compound; space group; case; theory; remark; result
monoclinic In₂Al₂N₃Sb; Pm; -; r2SCAN; -; "lattice constant a 6.376 Å; lattice constant b 3.506 Å; lattice constant c 11.90 Å"
rhombohedral ZnTe; R3̄m; two-dimensional crystal, number of layers: 1; rVV10; -; mean electron mass 0.08 electron masses
cubic VMnRuZn; F4̄3m; mercury on the zinc site, 1 out of 8; r2SCAN; doubtful; "density of states within about 0.4 eV of the Fermi level 0.624 states/eV per atom; spin polarisation near the Fermi level -34.72 %; net spin moment of the cell 16.9 μB; largest spin moment on one atom 3.417 μB"
Zr₂Co₂Sn; -; (100) surface slab, ~11 Å thick, indexed on the ordered crystal's axes, outermost Co replaced by Fe; PBEsol; -; net moment 0.19 μB per atom
NaAgV2O4F4; P2/c; Hf substituting for V, 1 in 8; vdW-DF2; -; "calculated widest gap near the Fermi level 1.343 eV; calculated gap between filled and empty levels 0.346 eV"
trigonal Sc₃GaAl₂N₆; P3m1; carbon on the nitrogen site (site 6 of 6), 1 out of 18; r2SCAN; -; "lattice constant a 3.330 Å; lattice constant c 15.75 Å; mean distance from the doped site to its 4 nearest neighbours 2.088 Å; change in volume per atom 0.709 %"
Ta3W; R-3m; (0001) surface, 3.8 Å film; r²SCAN+SOC; -; density of states within about 0.2 eV of the Fermi level 0.884 states/eV per atom
ZrNb3Fe4P4; Pm; -; mBEEF; -; "density of states within about 0.4 eV of the Fermi level 0.479 states/eV per atom; energy of mixing from ZrFeP and NbFeP in the Pnma structure 2.326 meV/atom"
YTeBr; Pmmn; -; r²SCAN+D3(BJ); doubtful; hole mass (harmonic mean over directions) 0.501 m_e
TiGeO4; Cm; neutral H interstitial, 36-atom cell; r2SCAN; -; largest shift of a host atom 0.183 Å
cubic NaPbIrH₆ (110) surface; F4̄3m; 7.8 Å thick; PBEsol; -; calculated smallest direct gap 1.878 eV
rhombohedral NiB₄; R3̄m; gallium on the boron site (7-fold site), 1 out of 52; AM05; doubtful: it includes the strain energy of another functional's geometry; substitution energy 1.29 eV